1. Ta₅Mo(100) slab (C2/m), 9.8 Å thick layer: HSE06 average DOS within approximately ±0.2 eV of the Fermi level 0.690 states/eV per atom
2. Mo2GeSi3 (P4mm), (110) surface, 9.1 Å film: r²SCAN average DOS within approximately ±0.2 eV of the Fermi level 0.398 states/eV per atom
3. HfGeTe, (100) film, ~10 Å thick, outermost Ge replaced by Si: PBEsol average DOS within approximately ±0.2 eV of the Fermi level 0.343 states/eV per atom
4. BaAgBi(11-20) slab (P-6m2), 9.7 Å thick layer: PBEsol average DOS within approximately ±0.2 eV of the Fermi level 0.139 states/eV per atom
5. Au₄Cu₄In(100) slab (I4/m), 8.0 Å thick layer: PBEsol (remark: doubtful) average DOS within approximately ±0.2 eV of the Fermi level 0.324 states/eV per atom
6. Ti2Ir3Sn2 (R3m), (11-20) surface, 4.4 Å film: BEEF-vdW average DOS within approximately ±0.2 eV of the Fermi level 0.870 states/eV per atom
7. ZrPd2Al5 (I4/mmm), (100) surface, 10.2 Å film: r²SCAN average DOS within approximately ±0.2 eV of the Fermi level 0.343 states/eV per atom
8. Sc₃Se₂S (Immm): HSE06 average DOS within approximately ±0.2 eV of the Fermi level 0.398 states/eV per atom
9. L10 FeNi(110) slab, 3.5 Å thick layer: LDA average DOS within approximately ±0.2 eV of the Fermi level 1.009 states/eV per atom, spin polarization P close to the Fermi level -62.91 %, largest on-site spin moment 2.845 Bohr magnetons
10. TiRhP (P-62m): HSEsol average DOS within approximately ±0.2 eV of the Fermi level 0.312 states/eV per atom
11. Zr₂Co₂Sn, (100) film, thickness ≈ 11 Å, indices referred to the ordered cell: HISS average DOS within approximately ±0.2 eV of the Fermi level 0.342 states/eV per atom
12. Mo2BC (Cmcm), (100) surface, 7.7 Å film: BEEF-vdW average DOS within approximately ±0.2 eV of the Fermi level 0.572 states/eV per atom
13. CrIr₅ (P-62m): HSE06 average DOS within approximately ±0.2 eV of the Fermi level 0.558 states/eV per atom
14. Ta₃Ge₂(100) slab (P4/mbm), 10.2 Å thick layer: r²SCAN average DOS within approximately ±0.2 eV of the Fermi level 0.467 states/eV per atom
15. CaPt2Ga2 (I4/mmm): r²SCAN average DOS within approximately ±0.2 eV of the Fermi level 0.414 states/eV per atom
16. Co₂NiTe₆ (P-31m), sheet, 1-layer: HISS+SOC (remark: doubtful: the k-mesh, or the interpolation on it, may be too coarse) average DOS within approximately ±0.2 eV of the Fermi level 0.271 states/eV per atom
17. Fe₂IrAl₃(110) slab (P4/mmm), 8.2 Å thick layer: HSE06 average DOS within approximately ±0.2 eV of the Fermi level 0.159 states/eV per atom, spin polarization P close to the Fermi level 29.98 %, largest on-site spin moment 3.017 Bohr magnetons
18. Y₄Ru₃Ni(100) slab (I4/mmm), 7.1 Å thick layer: HSE06 (remark: doubtful) average DOS within approximately ±0.2 eV of the Fermi level 0.731 states/eV per atom
19. Mg₈Pt₂Bi₃(110) slab (Cmmm), 15.3 Å thick layer: BLYP average DOS within approximately ±0.2 eV of the Fermi level 0.372 states/eV per atom
20. La₃Rh₂NiSn₃(10-10) slab (P-62m), 6.5 Å thick layer: HSE06 average DOS within approximately ±0.2 eV of the Fermi level 0.331 states/eV per atom
21. Pd₂SnP(100) slab (Pnma), 13.8 Å thick layer: HSE06 average DOS within approximately ±0.2 eV of the Fermi level 0.308 states/eV per atom
22. WRu₄Al₃ (I4/mmm): r2SCAN+SOC average DOS within approximately ±0.2 eV of the Fermi level 0.301 states/eV per atom
23. Ag2Cu3 (I4/mmm), (101) surface, 8.2 Å film: LDA average DOS within approximately ±0.2 eV of the Fermi level 0.351 states/eV per atom
24. Mg3La2Zn3 (R3m), (11-20) surface, 5.0 Å film: PBEsol (remark: doubtful) average DOS within approximately ±0.2 eV of the Fermi level 0.687 states/eV per atom
25. Ti₃Te(111) slab (Pm-3m), 11.8 Å thick layer: LDA average DOS within approximately ±0.2 eV of the Fermi level 1.143 states/eV per atom
26. Sr6InAl (I4/mmm), (100) surface, 5.7 Å film: LDA (remark: doubtful) average DOS within approximately ±0.2 eV of the Fermi level 1.121 states/eV per atom
27. Rh₂Ni₃ (Immm): HSE06 average DOS within approximately ±0.2 eV of the Fermi level 0.427 states/eV per atom, spin polarization P close to the Fermi level -53.32 %, largest on-site spin moment 1.097 Bohr magnetons
28. Y₅Ag(110) slab (P4/mmm), 5.0 Å thick layer: r²SCAN average DOS within approximately ±0.2 eV of the Fermi level 2.009 states/eV per atom
29. Ti₆RhCu(100) slab (I4/mmm), 6.4 Å thick layer: HSE06 average DOS within approximately ±0.2 eV of the Fermi level 0.676 states/eV per atom
30. V5Al4 (I4/mmm): HSE06 average DOS within approximately ±0.2 eV of the Fermi level 0.379 states/eV per atom
31. CaMgPt2Al, (100) film, about 10 Å thick: r²SCAN (remark: doubtful) average DOS within approximately ±0.2 eV of the Fermi level 0.378 states/eV per atom
32. ZrPtGe(001) slab (Pnma), 7.7 Å thick layer: r2SCAN+SOC average DOS within approximately ±0.2 eV of the Fermi level 0.594 states/eV per atom